Compound	Case	Theory	Remark	Surface-normal component of the infrared intensity per cell [km/mol]
a-SiO2 (4.1 OH/nm²)	band of the skeletal bend at N bonded to two C and Si (mixed with the skeletal bend at Si bonded to two C, N and O; one mode per cell) at the reacting site after the step O-H* + SiMe3(NEt2) → O-SiMe2(NEt2)* + CH4, 1.5 nm² cell	r2SCAN+rVV10	not checked against measurements; one small patch, and a learned potential made the glass; the product may have lower forms	8.7